Calculated properties

Q: What does r²SCAN+rVV10 give for rhombohedral CsHf6In14Sc15Se42 (No. 148)?
A: The K0 is 23 GPa.

Task: estimate the DFT (r2SCAN) result for monoclinic Hg2O4S (No. 13).
Answer: K0 41 GPa